Computed values

| compound | symmetry | case | functional | result |
|---|---|---|---|---|
| InP | - | ε_[111] = -2%, uniaxial | PBEsol | min. optical phonon freq. at Γ (imag. as negative) 297.9 cm^-1 |
| HfTiSO | P3m1 | - | LDA | min. optical phonon freq. at Γ (imag. as negative) 170.9 cm^-1 |
| anatase-type SnO2 | I41/amd | - | MACE-MPA-0+D3(BJ) (machine-learned potential) | min. optical phonon freq. at Γ (imag. as negative) 127.0 cm^-1 |
| ordered Ga0.5Al0.5P | #160 | -2.4% (0001) biaxial strain | PBEsol | min. optical phonon freq. at Γ (imag. as negative) 66.12 cm^-1; direction-averaged optical dielectric constant 9.338; long-wavelength index of refraction (isotropic average) 3.056; birefringence n∥ − n⊥ relative to the optic axis 0.037 |
| Ti3AlN4 | #166 | - | PBEsol | min. optical phonon freq. at Γ (imag. as negative) 179.3 cm^-1 |
| ZnSnN2 | P3m1 | - | PBE | min. optical phonon freq. at Γ (imag. as negative) 91.83 cm^-1 |
| Sr2ZrSnO6 | Pmm2 | - | SevenNet-l3i5 (machine-learned potential) | min. optical phonon freq. at Γ (imag. as negative) 24.78 cm^-1 |
| KNaGeF6 | #216 | -1% (001) biaxial strain | PBEsol | min. optical phonon freq. at Γ (imag. as negative) -57.23 cm^-1 |
| CsNaPb2Br6 | P4/mmm | - | PET-OMat-S+D3(BJ) (machine-learned potential) | min. optical phonon freq. at Γ (imag. as negative) 14.55 cm^-1 |
| MgIn3 | #221 | - | PBEsol | min. optical phonon freq. at Γ (imag. as negative) 70.44 cm^-1 |
| ordered Cd0.5Zn0.5S | #156 | - | PBEsol | min. optical phonon freq. at Γ (imag. as negative) 35.93 cm^-1 |
| Ga2O3 | R3m | - | PBEsol | min. optical phonon freq. at Γ (imag. as negative) 125.7 cm^-1 |
| AgScSTe | P1 | - | PET-OMat-S (machine-learned potential) | min. optical phonon freq. at Γ (imag. as negative) 19.19 cm^-1 |
| rock-salt TiC | - | -0.75% (001) biaxial strain | PBEsol | min. optical phonon freq. at Γ (imag. as negative) 532.9 cm^-1 |
| LuCu2Li | Fm-3m | - | PET-OMAD-S (machine-learned potential) | min. optical phonon freq. at Γ (imag. as negative) 92.44 cm^-1 |
| Al2Ga2PAs3 | Pm | - | PET-OMat-S (machine-learned potential) | min. optical phonon freq. at Γ (imag. as negative) 77.25 cm^-1 |
| InGaS2 | - | sheet, -2% biaxial strain in its plane | PBE | min. optical phonon freq. at Γ (imag. as negative) 54.07 cm^-1 |
| ordered Sn1.5Ge1.5Pb2 | #44 | - | PBE | min. optical phonon freq. at Γ (imag. as negative) 14.55 cm^-1 |
| MoSeTe | #160 | - | PET-OMat-S+D3(BJ) (machine-learned potential) | min. optical phonon freq. at Γ (imag. as negative) 142.1 cm^-1 |
| WTi2V2C5 | #160 | - | GFN1-xTB (tight binding) | min. optical phonon freq. at Γ (imag. as negative) 96.29 cm^-1 |
| Ga2TeSe | - | sheet | PBE | min. optical phonon freq. at Γ (imag. as negative) 50.04 cm^-1 |
| Li2MgSn | #194 | - | PBEsol | min. optical phonon freq. at Γ (imag. as negative) 31.30 cm^-1 |
| Ga4Sb3Bi | #38 | - | PET-OMAD-S (machine-learned potential) | min. optical phonon freq. at Γ (imag. as negative) 30.27 cm^-1 |
| LaAgO2 | #166 | ε_[0001] = +2%, uniaxial | PBEsol | min. optical phonon freq. at Γ (imag. as negative) 86.53 cm^-1 |
| Cu2Al3 | #164 | +1.6% (0001) biaxial strain, out-of-plane dimension fixed | PBE | min. optical phonon freq. at Γ (imag. as negative) 102.0 cm^-1 |
| HfVO4 | Pc | - | MACE-MPA-0 (machine-learned potential) | min. optical phonon freq. at Γ (imag. as negative) 51.44 cm^-1 |
| ordered GaP0.8As0.2 | #160 | - | PET-MAD-S 1.6+D3(BJ) (machine-learned potential) | min. optical phonon freq. at Γ (imag. as negative) 51.80 cm^-1 |
| Ni3Sb | #194 | +1.5% (0001) biaxial strain, out-of-plane dimension fixed | PET-OMAD-S (machine-learned potential) | min. optical phonon freq. at Γ (imag. as negative) 99.55 cm^-1 |
| AgBP2S6 | - | sheet | MACE-MPA-0 (machine-learned potential) | min. optical phonon freq. at Γ (imag. as negative) 27.84 cm^-1 |
| MgSiO3 | #12 | - | rigid-ion Morse (force field) | min. optical phonon freq. at Γ (imag. as negative) 150.2 cm^-1 |
| Cs4AlVP4 | I222 | - | SevenNet-0 (machine-learned potential) | min. optical phonon freq. at Γ (imag. as negative) 38.31 cm^-1 |
| ordered KCl0.5Br0.5 | #166 | uniaxial [11-20] strain of +3%, laterally clamped | SevenNet-l3i5+D3(BJ) (machine-learned potential) | min. optical phonon freq. at Γ (imag. as negative) 77.16 cm^-1 |